Computed values

According to PET-OMat-S (machine-learned potential), rock-salt SnP has a volume of 22 Å³/atom.
At the hybrid DFT (HSE06) level, Li2ZnSnSe4 (I-4) ((001) in-plane biaxial strain of -1%) shows a calculated smallest direct gap of 2.446 eV. In experiments on unstrained Li2ZnSnSe4 (monoclinic, Pc), the band gap is 1.87 eV.